DFT results

Nb-doped rutile GeO2 (P42/mnm) with 2.08% of the Ge sites substituted (7.5×10²⁰ cm⁻³) (regularly spaced neutral dopants, constrained to the pristine r2SCAN cell, no SO coupling) was studied in r²SCAN (remark: not checked against measurements), where its proportion of the CBM wavefunction residing on Nb equals 0.5 % and its difference in conduction band edge energy between spin channels (minority minus majority) equals 0.003 eV.
HfS2(P-3m1):Nb_Hf 2.08%, 3.1×10²⁰ cm⁻³ (bulk layered crystal, periodic array of neutral dopants, at the undoped r2SCAN+rVV10 lattice, site symmetry 2/m, no spin-orbit coupling) was studied in LAK on r²SCAN+rVV10 geometries (remark: not checked against measurements; another form is close in energy, and other methods may prefer it), where its proportion of the CBM wavefunction residing on Nb equals 9.7 % and its difference in conduction band edge energy between spin channels (minority minus majority) equals -0.095 eV.
C2/m β-Ga2O3 with 1.67% Nb substitution on the Ga sublattice (6.3×10²⁰ dopants/cm³) (neutral dopant in a periodic supercell, site coordinated by 6 O, undoped r2SCAN lattice parameters, Cs site symmetry, without SOC) was studied in TASK on r²SCAN geometries (remark: not checked against measurements; dopant states pin the Fermi level, so the carrier count is an estimate), where its proportion of the CBM wavefunction residing on Nb equals 1.3 % and its difference in conduction band edge energy between spin channels (minority minus majority) equals 0.008 eV.